[DFT-LDA] Ag2 As1 Ba1 P1 Sr1 (Imm2) (remark: doubtful: it includes the strain energy of another functional's geometry): ΔE_mix vs. P-6m2 Sr2Ag2PAs and P-6m2 Ba2Ag2PAs = 9.163 meV per atom